crystal & symmetry & method & result \\
\hline
C16H15NO2 & P-1 & r2SCAN+rVV10 & elastic constant C$_{44}$ 4.0 GPa; elastic constant C$_{55}$ 2.5 GPa; elastic constant C$_{66}$ 6.4 GPa; elastic constant C$_{14}$ 1.5 GPa; elastic constant C$_{15}$ 0.7 GPa; elastic constant C$_{16}$ 1.6 GPa \\
CrP$_{4}$ & C2/m, No. 12 & r2SCAN & elastic constant C$_{44}$ 78.5 GPa; elastic constant C$_{55}$ 127 GPa; elastic constant C$_{66}$ 80.9 GPa; elastic constant C$_{15}$ 16.2 GPa; elastic constant C$_{25}$ -43.6 GPa; elastic constant C$_{35}$ 11.2 GPa \\
MgPd$_{6}$Zn & P4/mmm, No. 123 & r2SCAN & elastic constant C$_{11}$ 230 GPa; elastic constant C$_{12}$ 97.4 GPa; elastic constant C$_{13}$ 142 GPa; elastic constant C$_{33}$ 184 GPa; elastic constant C$_{44}$ 63.1 GPa; elastic constant C$_{66}$ 15.0 GPa \\
BaAlPbH & P3m1, No. 156 & r2SCAN+rVV10 & elastic constant C$_{11}$ 104 GPa; elastic constant C$_{12}$ 21.7 GPa; elastic constant C$_{13}$ 19.4 GPa; elastic constant C$_{33}$ 55.8 GPa; elastic constant C$_{44}$ 34.5 GPa; elastic constant C$_{14}$ -14.8 GPa \\
ScAg2Al & Fm-3m & r2SCAN & elastic constant C$_{11}$ 121 GPa; elastic constant C$_{12}$ 96.5 GPa; elastic constant C$_{44}$ 61.2 GPa \\
C$_{10}$H$_{24}$BrN$_{2}$NaO$_{5}$ & C2, No. 5 & r2SCAN+rVV10 & elastic constant C$_{11}$ 26.8 GPa; elastic constant C$_{12}$ 15.4 GPa; elastic constant C$_{13}$ 15.3 GPa; elastic constant C$_{22}$ 31.7 GPa; elastic constant C$_{23}$ 13.8 GPa; elastic constant C$_{33}$ 28.3 GPa \\
P$_{4}$S$_{10}$ & P-1, No. 2 & r2SCAN+rVV10 & elastic constant C$_{24}$ -2.2 GPa; elastic constant C$_{25}$ -0.3 GPa; elastic constant C$_{26}$ -2.5 GPa; elastic constant C$_{34}$ 1.3 GPa; elastic constant C$_{35}$ -0.4 GPa; elastic constant C$_{36}$ -0.2 GPa \\
BaSr3Mg2 & P4mm & r2SCAN & elastic constant C$_{11}$ 26.3 GPa; elastic constant C$_{12}$ 8.1 GPa; elastic constant C$_{13}$ 11.7 GPa; elastic constant C$_{33}$ 22.2 GPa; elastic constant C$_{44}$ 12.8 GPa; elastic constant C$_{66}$ 14.0 GPa \\
Sr$_{2}$ZnAl$_{7}$ & P-4m2, No. 115 & r2SCAN & elastic constant C$_{11}$ 96.6 GPa; elastic constant C$_{12}$ 37.3 GPa; elastic constant C$_{13}$ 31.5 GPa; elastic constant C$_{33}$ 132 GPa; elastic constant C$_{44}$ 37.0 GPa; elastic constant C$_{66}$ 35.2 GPa \\
Bi$_{4}$MnFe$_{3}$O$_{12}$ & P1, No. 1 & r2SCAN+U & elastic constant C$_{11}$ 177 GPa; elastic constant C$_{12}$ 77.9 GPa; elastic constant C$_{13}$ 64.5 GPa; elastic constant C$_{22}$ 179 GPa; elastic constant C$_{23}$ 76.6 GPa; elastic constant C$_{33}$ 226 GPa \\
Ho$_{3}$SbO$_{3}$ & C2/m, No. 12 & r2SCAN & elastic constant C$_{44}$ 44.9 GPa; elastic constant C$_{55}$ 54.6 GPa; elastic constant C$_{66}$ 51.9 GPa; elastic constant C$_{15}$ 7.0 GPa; elastic constant C$_{25}$ 4.3 GPa; elastic constant C$_{35}$ -9.1 GPa \\
Ag$_{3}$TaTe$_{2}$Se$_{2}$ & Cmm2, No. 35 & r2SCAN+rVV10 & elastic constant C$_{11}$ 41.0 GPa; elastic constant C$_{12}$ 20.1 GPa; elastic constant C$_{13}$ 11.9 GPa; elastic constant C$_{22}$ 40.0 GPa; elastic constant C$_{23}$ 12.2 GPa; elastic constant C$_{33}$ 45.1 GPa \\
Ti2TaS6 & C2/m & r2SCAN+rVV10 & elastic constant C$_{44}$ 40.3 GPa; elastic constant C$_{55}$ 43.4 GPa; elastic constant C$_{66}$ 29.8 GPa; elastic constant C$_{15}$ 19.7 GPa; elastic constant C$_{25}$ 10.9 GPa; elastic constant C$_{35}$ 37.8 GPa \\
Co$_{2}$Rh$_{2}$Ir$_{3}$ & C2/m, No. 12 & r2SCAN & elastic constant C$_{11}$ 557 GPa; elastic constant C$_{12}$ 137 GPa; elastic constant C$_{13}$ 169 GPa; elastic constant C$_{22}$ 565 GPa; elastic constant C$_{23}$ 180 GPa; elastic constant C$_{33}$ 490 GPa \\
AgAt & F-43m, No. 216 & r2SCAN+rVV10 & elastic constant C$_{11}$ 32.4 GPa; elastic constant C$_{12}$ 29.0 GPa; elastic constant C$_{44}$ 6.0 GPa \\
C$_{10}$H$_{4}$Cl$_{2}$N$_{2}$S & P-1, No. 2 & r2SCAN+rVV10 & elastic constant C$_{11}$ 22.5 GPa; elastic constant C$_{12}$ 2.2 GPa; elastic constant C$_{13}$ 4.9 GPa; elastic constant C$_{22}$ 32.7 GPa; elastic constant C$_{23}$ 7.8 GPa; elastic constant C$_{33}$ 27.7 GPa \\
Mg$_{4}$In$_{7}$Sn & P-1, No. 2 & r2SCAN & elastic constant C$_{45}$ -0.1 GPa; elastic constant C$_{46}$ 0.3 GPa; elastic constant C$_{56}$ -1.9 GPa \\
La6AuTe5 & C2/m & r2SCAN+rVV10 & elastic constant C$_{46}$ 19.1 GPa \\
BaSrMg$_{2}$F$_{8}$ & I-4, No. 82 & r2SCAN & elastic constant C$_{16}$ 17.2 GPa \\
alluaudite-type NaFe$_{3}$(PO$_{4}$)$_{3}$ & - & r2SCAN+U & elastic constant C$_{46}$ 2.8 GPa \\
Y2MgS4 & Pnma & r2SCAN & elastic constant C$_{11}$ 91.4 GPa; elastic constant C$_{12}$ 45.3 GPa; elastic constant C$_{13}$ 48.0 GPa; elastic constant C$_{22}$ 105 GPa; elastic constant C$_{23}$ 48.7 GPa; elastic constant C$_{33}$ 123 GPa \\
SrMgIn & Pnma, No. 62 & r2SCAN & elastic constant C$_{11}$ 56.4 GPa; elastic constant C$_{12}$ 22.6 GPa; elastic constant C$_{13}$ 20.8 GPa; elastic constant C$_{22}$ 63.5 GPa; elastic constant C$_{23}$ 25.9 GPa; elastic constant C$_{33}$ 46.1 GPa \\
rhodarsenide (Rh$_{2}$As) & - & r2SCAN & elastic constant C$_{44}$ 33.3 GPa; elastic constant C$_{55}$ 21.0 GPa; elastic constant C$_{66}$ 94.6 GPa \\
gamma-Mg$_{17}$Al$_{12}$ & - & r2SCAN & elastic constant C$_{11}$ 104 GPa; elastic constant C$_{12}$ 29.7 GPa; elastic constant C$_{44}$ 22.0 GPa \\
Ca$_{5}$ScMg$_{6}$ & Immm, No. 71 & r2SCAN & elastic constant C$_{44}$ 31.2 GPa; elastic constant C$_{55}$ 6.3 GPa; elastic constant C$_{66}$ 30.4 GPa \\
CaPd$_{6}$As$_{4}$ & P-6m2, No. 187 & r2SCAN & elastic constant C$_{11}$ 180 GPa; elastic constant C$_{12}$ 124 GPa; elastic constant C$_{13}$ 106 GPa; elastic constant C$_{33}$ 162 GPa; elastic constant C$_{44}$ 28.8 GPa \\
Mn4Rh3Pt & R-3m & r2SCAN & elastic constant C$_{11}$ 306 GPa; elastic constant C$_{12}$ 121 GPa; elastic constant C$_{13}$ 99.7 GPa; elastic constant C$_{33}$ 326 GPa; elastic constant C$_{44}$ 72.9 GPa; elastic constant C$_{14}$ -32.2 GPa \\
Pd$_{8}$Cu$_{2}$Ge & C2/m, No. 12 & r2SCAN & elastic constant C$_{44}$ 68.8 GPa; elastic constant C$_{55}$ 26.7 GPa; elastic constant C$_{66}$ 60.4 GPa; elastic constant C$_{15}$ -28.3 GPa; elastic constant C$_{25}$ -5.6 GPa; elastic constant C$_{35}$ 22.3 GPa \\
Ca$_{3}$Au$_{2}$Si$_{3}$ & Cmcm, No. 63 & r2SCAN & elastic constant C$_{11}$ 145 GPa; elastic constant C$_{12}$ 45.5 GPa; elastic constant C$_{13}$ 43.1 GPa; elastic constant C$_{22}$ 85.4 GPa; elastic constant C$_{23}$ 5.8 GPa; elastic constant C$_{33}$ 74.4 GPa \\
Mg$_{2}$Ir$_{6}$B & Fm-3m, No. 225 & r2SCAN & elastic constant C$_{11}$ 386 GPa; elastic constant C$_{12}$ 187 GPa; elastic constant C$_{44}$ 116 GPa \\
Sc6Ru5Au & Immm & r2SCAN & elastic constant C$_{44}$ 53.4 GPa; elastic constant C$_{55}$ 82.9 GPa; elastic constant C$_{66}$ 53.0 GPa \\
Ta$_{5}$AuS & F-43m, No. 216 & r2SCAN & elastic constant C$_{11}$ 321 GPa; elastic constant C$_{12}$ 138 GPa; elastic constant C$_{44}$ 76.1 GPa \\